Calculated properties

| Compound | Space group | System | Theory | Remark | ⁷⁵As isotropic hfcc [MHz] | ⁷⁵As anisotropic hyperfine constant b (A∥ = a + 2b) [MHz] |
|---|---|---|---|---|---|---|
| zinc-blende GaAs | F-43m | O on As's site next to Sn on Ga's site, charge +1, spin 1/2, about C3v symmetry, nucleus: As with 4 Ga at 2.44 to 2.46 Å, 4.81 Å from the atom with the most spin, mean of 3 alike | PBEsol on HSE06 geometries | this charge is never the stable one; the isotropic part lacks core polarization; in a test radical the isotropic part was over 25% off the all-electron value | -1.72 | 1.56 |